formula & space group & theory & average distance from Ga to its 6 nearest neighbors [Å] & average distance from Al to its 6 nearest neighbors [Å] \\
\hline
Cu3AlGa2O6 & C2/m, #12 & DFT (PBEsol) & 1.990 & 1.917 \\